Computed values

According to r2SCAN+U+rVV10, CuBiGdO4 [I4mm] has a dNN(Cu–O) of 1.95 Å, a dNN(Bi–O) of 2.25 Å and a dNN(Gd–O) of 2.37 Å.